When a Zn atom (bonded to 4 O; 3.19 Å from the defect) at an O vacancy holding one H (charge +1; as H on metal; the missing O was bonded to 1 In and 2 Ga; nearest metals Ga at 2.1 Å, Ga at 2.4 Å, In at 2.7 Å, Zn at 3.2 Å and Zn at 3.2 Å) in amorphous In-Ga-Zn oxide (In:Ga:Zn = 2:1:2) is calculated with r2SCAN (remark: not checked against measurements; a learned potential made the glass; without the cell's charged background, about 0.2 eV higher per unit of positive charge; with the core hole its sign may differ), the initial-state ΔBE(Zn 1s) vs. the Zn mean in the defect-free film is -0.25 eV and the initial-state Zn 1s core-level binding energy shift relative to the same atom in the defect-free structure is -0.14 eV. When a Zn atom (bonded to 4 O; 3.97 Å from the defect) at interstitial H (charge -1; as a hydroxyl; nearest metals Ga at 2.6 Å, Ga at 2.6 Å, Zn at 3.1 Å, Zn at 3.1 Å and Zn at 3.2 Å) in a-InGaZnO4 obtained at a quenching rate of 3 K ps⁻¹ is calculated with r2SCAN (remark: not checked against measurements; a learned potential made the glass; metals trap two of the electrons, and in HSE06 such forms are almost never as stable as charge +1; includes a lasting rearrangement of the glass; without the cell's charged background, about 0.2 eV higher per unit of positive charge; with the core hole its sign may differ), the initial-state ΔBE(Zn 1s) vs. the Zn mean in the defect-free film is 0.28 eV and the initial-state Zn 1s core-level binding energy shift relative to the same atom in the defect-free structure is -0.07 eV. When a Zn atom (bonded to 5 O; 3.56 Å from the defect) at an O vacancy holding two H (charge 0; as two H on metals; the missing O was bonded to 1 In and 3 Zn; nearest metals Zn at 2.0 Å, Zn at 2.1 Å, In at 2.4 Å, Zn at 2.6 Å and Zn at 2.6 Å) in amorphous ternary oxide containing indium and zinc in a mole ratio of 1 to 5 is calculated with r2SCAN (remark: not checked against measurements; a learned potential made the glass; with the core hole its sign may differ), the initial-state ΔBE(Zn 1s) vs. the Zn mean in the defect-free film is -0.49 eV and the initial-state Zn 1s core-level binding energy shift relative to the same atom in the defect-free structure is -0.07 eV. When a Zn atom (bonded to 4 O; 2.54 Å from the defect) at interstitial H (charge -1; as a hydroxyl; nearest metals Zn at 2.5 Å, In at 2.7 Å, Ga at 2.8 Å, In at 2.8 Å and In at 3.0 Å) in amorphous InGaZnO_x (In/Ga/Zn molar ratio 1/3/2) is calculated with r2SCAN (remark: not checked against measurements; a learned potential made the glass; metals trap two of the electrons, and in HSE06 such forms are almost never as stable as charge +1; includes a lasting rearrangement of the glass; without the cell's charged background, about 0.2 eV higher per unit of positive charge; with the core hole its sign may differ), the initial-state ΔBE(Zn 1s) vs. the Zn mean in the defect-free film is 0.32 eV and the initial-state Zn 1s core-level binding energy shift relative to the same atom in the defect-free structure is 0.18 eV. We ran r2SCAN on a Zn atom (bonded to 4 O; 3.75 Å from the defect) at an O vacancy (charge +2; the missing O was bonded to 1 In and 3 Zn; nearest metals In at 1.6 Å, Zn at 2.5 Å, Zn at 2.5 Å, Zn at 2.7 Å and Ga at 3.0 Å) in amorphous InGaZnO_x (In/Ga/Zn molar ratio 1/1/4) (remark: not checked against measurements; a learned potential made the glass; without the cell's charged background, about 0.2 eV higher per unit of positive charge; with the core hole its sign may differ) and found that its initial-state ΔBE(Zn 1s) vs. the Zn mean in the defect-free film is -0.34 eV and its initial-state Zn 1s core-level binding energy shift relative to the same atom in the defect-free structure is 0.18 eV. We ran r2SCAN on a Zn atom (bonded to 4 O; 3.64 Å from the defect) at interstitial H (charge -1; as a hydroxyl; nearest metals Zn at 2.3 Å, In at 2.5 Å, In at 2.8 Å, Zn at 2.8 Å and Ga at 3.1 Å) in amorphous InGaZnO_x (In/Ga/Zn molar ratio 1/1/2) (remark: not checked against measurements; a learned potential made the glass; it may ionize in a larger cell; metals trap two of the electrons, and in HSE06 such forms are almost never as stable as charge +1; includes a lasting rearrangement of the glass; without the cell's charged background, about 0.2 eV higher per unit of positive charge; with the core hole its sign may differ) and found that its initial-state ΔBE(Zn 1s) vs. the Zn mean in the defect-free film is -0.16 eV and its initial-state Zn 1s core-level binding energy shift relative to the same atom in the defect-free structure is 0.17 eV. When a Zn atom (bonded to 3 O and 1 H; to 4 O without the defect; 1.78 Å from the defect) at an O vacancy holding two H (charge 0; as two H on metals; the missing O was bonded to 1 In, 1 Ga and 2 Zn; nearest metals Ga at 1.8 Å, Zn at 1.8 Å, Zn at 2.5 Å, In at 2.9 Å and Zn at 3.5 Å) in amorphous InGaZnO_x (In/Ga/Zn molar ratio 1/3/6) is calculated with r2SCAN (remark: not checked against measurements; a learned potential made the glass; includes a lasting rearrangement of the glass; with the core hole its sign may differ), the initial-state ΔBE(Zn 1s) vs. the Zn mean in the defect-free film is 0.85 eV and the initial-state Zn 1s core-level binding energy shift relative to the same atom in the defect-free structure is 0.62 eV. When a Zn atom (bonded to 4 O; 3.93 Å from the defect) at an O vacancy (charge 0; the missing O was bonded to 1 In and 3 Zn; nearest metals Zn at 1.8 Å, Zn at 1.8 Å, Zn at 1.8 Å, In at 2.2 Å and Zn at 3.1 Å) in amorphous ternary oxide containing indium and zinc in a mole ratio of 1 to 3 is calculated with r2SCAN (remark: not checked against measurements; a learned potential made the glass; includes a lasting rearrangement of the glass; with the core hole its sign may differ), the initial-state ΔBE(Zn 1s) vs. the Zn mean in the defect-free film is -0.13 eV and the initial-state Zn 1s core-level binding energy shift relative to the same atom in the defect-free structure is -0.02 eV. We ran r2SCAN on a Zn atom (bonded to 4 O; 3.53 Å from the defect) at interstitial H (charge -1; as H on metal; nearest metals Zn at 1.6 Å, Zn at 2.7 Å, Zn at 2.8 Å, Zn at 3.0 Å and Zn at 3.2 Å) in amorphous ternary oxide containing gallium and zinc in a mole ratio of 1 to 5 (remark: not checked against measurements; a learned potential made the glass; usually not the lowest form at this charge; includes a lasting rearrangement of the glass; without the cell's charged background, about 0.2 eV higher per unit of positive charge; with the core hole its sign may differ) and found that its initial-state ΔBE(Zn 1s) vs. the Zn mean in the defect-free film is -0.12 eV and its initial-state Zn 1s core-level binding energy shift relative to the same atom in the defect-free structure is -0.04 eV. When a Zn atom (bonded to 5 O; 2.36 Å from the defect) at interstitial H (charge -1; as a hydroxyl; nearest metals Zn at 2.4 Å, In at 2.6 Å, In at 2.6 Å, In at 3.0 Å and In at 3.0 Å) in amorphous In-Ga-Zn oxide (In:Ga:Zn = 4:2:3) is calculated with r2SCAN (remark: not checked against measurements; a learned potential made the glass; it may ionize in a larger cell; metals trap two of the electrons, and in HSE06 such forms are almost never as stable as charge +1; includes a lasting rearrangement of the glass; without the cell's charged background, about 0.2 eV higher per unit of positive charge; with the core hole its sign may differ), the initial-state ΔBE(Zn 1s) vs. the Zn mean in the defect-free film is 0.14 eV and the initial-state Zn 1s core-level binding energy shift relative to the same atom in the defect-free structure is 0.05 eV. We ran r2SCAN on a Zn atom (bonded to 5 O; to 4 O without the defect; 2.29 Å from the defect) at interstitial H (charge -1; as a hydroxyl; nearest metals Zn at 2.1 Å, Zn at 2.3 Å, Ga at 2.3 Å, In at 2.7 Å and In at 3.0 Å) in amorphous In-Ga-Zn oxide (In:Ga:Zn = 2:1:1) (remark: not checked against measurements; a learned potential made the glass; it may ionize in a larger cell; metals trap two of the electrons, and in HSE06 such forms are almost never as stable as charge +1; without the cell's charged background, about 0.2 eV higher per unit of positive charge; with the core hole its sign may differ) and found that its initial-state ΔBE(Zn 1s) vs. the Zn mean in the defect-free film is -0.13 eV and its initial-state Zn 1s core-level binding energy shift relative to the same atom in the defect-free structure is -0.49 eV. When a Zn atom (bonded to 4 O; 3.82 Å from the defect) at an O vacancy holding one H (charge +1; as H on metal; the missing O was bonded to 2 Ga and 1 Zn; nearest metals Ga at 1.8 Å, Zn at 1.9 Å, Zn at 2.5 Å, Ga at 3.2 Å and Zn at 3.6 Å) in amorphous ternary oxide containing gallium and zinc in a mole ratio of 1 to 2 is calculated with r2SCAN (remark: not checked against measurements; a learned potential made the glass; includes a lasting rearrangement of the glass; without the cell's charged background, about 0.2 eV higher per unit of positive charge; with the core hole its sign may differ), the initial-state ΔBE(Zn 1s) vs. the Zn mean in the defect-free film is 0.36 eV and the initial-state Zn 1s core-level binding energy shift relative to the same atom in the defect-free structure is 0.18 eV. When a Zn atom (bonded to 3 O and 1 H; to 4 O without the defect; 1.74 Å from the defect) at an O vacancy holding two H (charge 0; as two H on metals; the missing O was bonded to 1 In, 1 Ga and 2 Zn; nearest metals Ga at 1.9 Å, Zn at 2.1 Å, Zn at 2.1 Å, In at 2.4 Å and Zn at 3.3 Å) in amorphous InGaZnO_x (In/Ga/Zn molar ratio 2/1/3) is calculated with r2SCAN (remark: not checked against measurements; a learned potential made the glass; with the core hole its sign may differ), the initial-state ΔBE(Zn 1s) vs. the Zn mean in the defect-free film is 0.33 eV and the initial-state Zn 1s core-level binding energy shift relative to the same atom in the defect-free structure is 0.35 eV. We ran r2SCAN on a Zn atom (bonded to 4 O; to 5 O without the defect; 2.33 Å from the defect) at interstitial H (charge -1; as H on metal; nearest metals Zn at 1.6 Å, Zn at 1.8 Å, Zn at 2.3 Å, Zn at 3.1 Å and In at 3.3 Å) in amorphous ternary oxide containing indium and zinc in a mole ratio of 1 to 2 (remark: not checked against measurements; a learned potential made the glass; usually not the lowest form at this charge; includes a lasting rearrangement of the glass; without the cell's charged background, about 0.2 eV higher per unit of positive charge; with the core hole its sign may differ) and found that its initial-state ΔBE(Zn 1s) vs. the Zn mean in the defect-free film is 0.10 eV and its initial-state Zn 1s core-level binding energy shift relative to the same atom in the defect-free structure is 0.32 eV. When a Zn atom (bonded to 4 O; 3.77 Å from the defect) at an O vacancy (charge +2; the missing O was bonded to 1 Ga and 3 Zn; nearest metals Ga at 2.5 Å, Zn at 2.6 Å, Zn at 2.7 Å, Zn at 2.8 Å and Ga at 3.6 Å) in amorphous ternary oxide containing gallium and zinc in a mole ratio of 1 to 1 is calculated with r2SCAN (remark: not checked against measurements; a learned potential made the glass; includes a lasting rearrangement of the glass; without the cell's charged background, about 0.2 eV higher per unit of positive charge; with the core hole its sign may differ), the initial-state ΔBE(Zn 1s) vs. the Zn mean in the defect-free film is 0.28 eV and the initial-state Zn 1s core-level binding energy shift relative to the same atom in the defect-free structure is 0.16 eV. When a Zn atom (bonded to 5 O; to 6 O without the defect; 3.60 Å from the defect) at an O vacancy (charge +2; the missing O was bonded to 4 In; nearest metals In at 2.2 Å, In at 2.4 Å, In at 2.4 Å, In at 2.4 Å and Zn at 3.6 Å) in amorphous InGaZnO_x (In/Ga/Zn molar ratio 5/1/3) is calculated with r2SCAN (remark: not checked against measurements; a learned potential made the glass; without the cell's charged background, about 0.2 eV higher per unit of positive charge; with the core hole its sign may differ), the initial-state ΔBE(Zn 1s) vs. the Zn mean in the defect-free film is -0.29 eV and the initial-state Zn 1s core-level binding energy shift relative to the same atom in the defect-free structure is 0.12 eV. We ran r2SCAN on a Zn atom (bonded to 4 O; 2.92 Å from the defect) at an O vacancy (charge 0; the missing O was bonded to 1 In, 1 Ga and 2 Zn; nearest metals Ga at 1.7 Å, In at 1.8 Å, Zn at 1.9 Å, Zn at 2.8 Å and Zn at 2.9 Å) in amorphous InGaZnO_x (In/Ga/Zn molar ratio 5/1/6) (remark: not checked against measurements; a learned potential made the glass; with the core hole its sign may differ) and found that its initial-state ΔBE(Zn 1s) vs. the Zn mean in the defect-free film is 0.06 eV and its initial-state Zn 1s core-level binding energy shift relative to the same atom in the defect-free structure is 0.20 eV.